The reaction Ru(tmm)(CO)3 → Ru(tmm)(CO)2* + CO (Ru(tmm)(CO)3 = tricarbonyl(trimethylenemethane)ruthenium) at a full inhibitor layer of (dimethylamino)trimethylsilane (bound by SiMe3(NMe2) → SiC3H9* + C2H6N*; 0.7 per nm²) on dried amorphous SiO2, with strained, exposed Si and 1.4 free OH per nm² (1.45 nm² cell, gas at 10 Pa) was studied in transition-state theory on r2SCAN+rVV10 (remark: not checked against measurements; one patch of a glass that a learned potential made; the slab has a lower form; with estimated vibrations), where its log10 of the site-normalized net reaction rate in s⁻¹ at 150 °C, with competing channels neglected equals -12.0, its log10 of the site-normalized net reaction rate in s⁻¹ at 250 °C, with competing channels neglected equals -9.9 and its log10 of the site-normalized net reaction rate in s⁻¹ at 350 °C, with competing channels neglected equals -8.5.
Within transition-state theory on r2SCAN+rVV10, the reaction Hf(NMe2)4 → C8H23HfN4* + H* (by C-H scission; Hf(NMe2)4 = tetrakis(dimethylamido)hafnium) at a full inhibitor layer of 1-hexene (bound by BuCHCH2 → C6H11* + ½ H2; 4.4 per nm²), less one molecule per cell, on clean ruthenium (0001) surface (at a gas pressure of 10 Pa, in a 1.57 nm² simulation cell) (remark: not checked against measurements; assumes that the H is carried off; with estimated vibrations) is found to have a log10 of the site-normalized net reaction rate in s⁻¹ at 150 °C, with competing channels neglected of -6.6, a log10 of the site-normalized net reaction rate in s⁻¹ at 250 °C, with competing channels neglected of -6.6 and a log10 of the site-normalized net reaction rate in s⁻¹ at 350 °C, with competing channels neglected of -6.6.
Within transition-state theory on HSE06-D3(BJ)//r2SCAN+rVV10, the reaction O-H* + Hf(NMe2)4 → O-Hf(NMe2)3* + HNMe2 (Hf(NMe2)4 = tetrakis(dimethylamido)hafnium) on aminated m-HfO2(001) slab carrying bridge-bonded NH2 (3.8 nm⁻²) and bridge-bonded OH (3.8 nm⁻²) (at a gas pressure of 10 Pa, in a 1.06 nm² simulation cell) (remark: r2SCAN+rVV10 missed its lab check on sticking probabilities; a lower path may exist; crowded by its periodic images; the slab has a lower form) is found to have a log10 of the site-normalized net reaction rate in s⁻¹ at 150 °C, with competing channels neglected of 4.1, a log10 of the site-normalized net reaction rate in s⁻¹ at 250 °C, with competing channels neglected of 4.1, a log10 of the site-normalized net reaction rate in s⁻¹ at 350 °C, with competing channels neglected of 3.9 and a log10 of the site-normalized net reaction rate in s⁻¹ at 450 °C, with competing channels neglected of 3.0.
The reaction SiMe3(NMe2) → SiC4H12N* + CH3* (SiMe3(NMe2) = (dimethylamino)trimethylsilane) on amorphous Al2O3 with no terminating surface groups (at a gas pressure of 10 Pa, in a 1.11 nm² simulation cell) was studied in transition-state theory on HSE06-D3(BJ)//r2SCAN+rVV10 (remark: r2SCAN+rVV10 missed its lab check on sticking probabilities; one patch of a glass that a learned potential made; the product can fall back, so it assumes a further step that takes 1 s), where its log10 of the site-normalized net reaction rate in s⁻¹ at 150 °C, with competing channels neglected equals 0.9, its log10 of the site-normalized net reaction rate in s⁻¹ at 250 °C, with competing channels neglected equals 2.9, its log10 of the site-normalized net reaction rate in s⁻¹ at 350 °C, with competing channels neglected equals 3.7 and its log10 of the site-normalized net reaction rate in s⁻¹ at 450 °C, with competing channels neglected equals 1.8.
The reaction [C4H9S]* + Ru(tmm)(CO)3 → [C4H9S]Ru(tmm)(CO)2* + CO (Ru(tmm)(CO)3 = tricarbonyl(trimethylenemethane)ruthenium) at a full inhibitor layer of butanethiol (bound by BuSH → C4H9S* + ½ H2; 6.1 per nm²), less one molecule per cell, on clean copper (111) surface (at a gas pressure of 10 Pa, in a 1.48 nm² simulation cell) was studied in transition-state theory on r2SCAN+rVV10 (remark: not checked against measurements; a higher saddle may lie on the way; from a constrained structure, not a true saddle; with estimated vibrations), where its log10 of the site-normalized net reaction rate in s⁻¹ at 150 °C, with competing channels neglected equals -29.6, its log10 of the site-normalized net reaction rate in s⁻¹ at 250 °C, with competing channels neglected equals -24.1 and its log10 of the site-normalized net reaction rate in s⁻¹ at 350 °C, with competing channels neglected equals -20.4.
Within transition-state theory on rev-vdW-DF2//r2SCAN+rVV10, the reaction Hf(MeCp)2Me(OMe) → Hf(MeCp)2(OMe)* + Me* (Hf(MeCp)2Me(OMe) = methoxo(methyl)bis(methylcyclopentadienyl)hafnium) at a full inhibitor layer of butanethiol (bound by BuSH → C4H9S* + ½ H2; 6.1 per nm²), less one molecule per cell, on clean tungsten (110) surface (at a gas pressure of 10 Pa, in a 1.48 nm² simulation cell) (remark: not checked against measurements; from a constrained structure, not a true saddle; the final products' energy is unknown; the reference layer relaxed to a lower form; with estimated vibrations) is found to have a log10 of the site-normalized net reaction rate in s⁻¹ at 150 °C, with competing channels neglected of -68.2, a log10 of the site-normalized net reaction rate in s⁻¹ at 250 °C, with competing channels neglected of -56.2 and a log10 of the site-normalized net reaction rate in s⁻¹ at 350 °C, with competing channels neglected of -48.0.
Within transition-state theory on r2SCAN+rVV10, the reaction [CHO2]* + Mo(CO)6 → [CHO2]Mo(CO)5* + CO at a full inhibitor layer of HCOOH (bound by HCOOH → CHO2* + ½ H2; 5.6 per nm²), less one molecule per cell, on bare TiN(100) (1.78 nm² cell, gas at 10 Pa) (remark: not checked against measurements; from a constrained structure, not a true saddle; its electronic state is in doubt; with estimated vibrations) is found to have a log10 of the site-normalized net reaction rate in s⁻¹ at 150 °C, with competing channels neglected of -10.0, a log10 of the site-normalized net reaction rate in s⁻¹ at 250 °C, with competing channels neglected of -8.5 and a log10 of the site-normalized net reaction rate in s⁻¹ at 350 °C, with competing channels neglected of -7.4.